Simulation summary

Calculations on an In atom (neighbours O at 2.06, 2.19, 2.21 and 2.39 Å; H at 1.77 Å; nearest metal Zn at 3.18 Å; 1.72 Å from the defect) at an O vacancy holding one H (charge +1; as H on metal; the missing O was bonded to 1 In, 1 Ga and 1 Zn; nearest metals In at 1.7 Å, Zn at 2.1 Å, Ga at 2.4 Å, In at 3.2 Å and In at 3.4 Å) in amorphous mixed oxide of indium, gallium and zinc in the atomic proportions 2:3:1 with LAK on r²SCAN geometries (remark: such values missed their lab check, which had only other elements; a learned potential made the glass; includes a lasting rearrangement of the glass) yield a quadrupole coupling C_Q of ¹¹⁵In of -365 MHz and a field-gradient asymmetry η of 0.49. Calculations on the P_O defect in alpha-TeO2 (with the pure elements as reservoirs) with r²SCAN with HSE06 band edges (remark: not checked against measurements) yield a formation energy with Fermi level in mid gap of 2.18 eV and a most stable charge with Fermi level in mid gap of 1 e. Calculations on a Si atom (in SiH3; bonded to 3 H, and to O of the surface) of reacted SiH4 (split into SiH3 (on O) and H (on Zn)) on bare wurtzite ZnO(10-10) (coverage 0.75 per nm²) with PBEsol ΔSCF on r²SCAN+rVV10 geometries (remark: not checked against measurements; other products may be lower) yield a core-level Si 2p3/2 binding-energy shift (relative to Si bonded to 4 H in gaseous SiH4) of -0.53 eV. Calculations on wurtzite BeO with Zn on 8.33% of the cation sites (stress-free, one quasi-random Be44Zn4O48 cell, lowest unconstrained path found for polarization reversal in 48 formula units) with HSE06 on r²SCAN+rVV10 geometries yield a calculated band gap (at the transition state) of 7.66 eV.